Computed values

Si, H at an interstitial site neighboring O at an interstitial site, charge +1, Cs symmetry, local vibrational mode: the 3rd highest of 4, shared by the defect's O and H
functional: PBEsol at r2SCAN's lattice
harmonic vibrational frequency (64-site supercell, single k-point): 974 cm⁻¹

amorphous SiO2 with a surface OH density of 4.1 nm⁻², band of the O-H stretch of hydrogen-bonded OH bonded to Si (the higher in wavenumber of 2 such; one mode per cell) at the reacting site after the step O-H* + SiH3(NiPr2) → O-SiH3* + HNiPr2, 1.5 nm² cell
functional: r2SCAN+rVV10
remark: such values missed their lab check in r2SCAN+rVV10; one small patch, and a learned potential made the glass; the product may have lower forms
harmonic wavenumber: 3599 cm⁻¹
harmonic vibrational frequency upon H-to-D isotopic substitution: 2621 cm⁻¹